At the HSE06 level, Ta substituting for Ti in Hf2Nb2TiC5 in R3m (1 in 4) shows a DOS near E_F (about ±0.4 eV) of 0.231 states/eV per atom.
According to HSE06, an Au substitutional on Ir (AuIr) in IrRhNi2 in I-4m2 (substitution level 1/9) has a DOS near E_F (about ±0.4 eV) of 0.766 states/eV per atom.
At the SOGGA level, a neutral N-site vacancy (VN) (site 1 of 3) in Zr7CN6 in C2/m (42-atom supercell) shows a DOS near E_F (about ±0.4 eV) of 0.322 states/eV per atom.
At the PBEsol level, a Sc substitutional on Ta (Sc_Ta) (next to 3 Au, 1 Ta and 12 V) in Ta3V8Au in P3m1 (16.7% Sc doping) shows a DOS near E_F (about ±0.4 eV) of 1.028 states/eV per atom.